| formula | symmetry | system | method | remark | result |
|---|---|---|---|---|---|
| Si0.5Ge0.5(100)-2×1 with 1 ML of H (one on every dimer atom) | - | F atom (in F4S, which has no bond to the surface; bonded to S; F-S 1.69 Å; one of 2 alike) of reacted SF6 (split into F4S (with no bond to the surface) and 2 × F (on Si)), adsorption density 0.82 nm⁻² | r2SCAN+rVV10 | one random arrangement of the alloy; other products may be lower | height z (z = 0 at the top heavy atom of the adsorbate-free surface) 1.7 angstrom |
| β-gallia | C2/m, #12 | substitutional Ta impurity at the Ga site (Ta(Ga)), octahedral Ga site, +2 charge state, free-carrier scattering neglected, defect concentration 1×10²⁰ cm⁻³, directionally averaged | HSE06 (partly with r2SCAN force constants) + T-matrix and Boltzmann transport | the same calculation in r2SCAN missed its lab check on dopants that give free carriers; the defect's scattering is probably a little low | κL (300 K, boundary MFP 20 nm) 4.72 W/m·K; κL (300 K, boundary MFP 100 nm) 6.93 W/m·K; κL (300 K, boundary MFP 1000 nm) 10.0 W/m·K |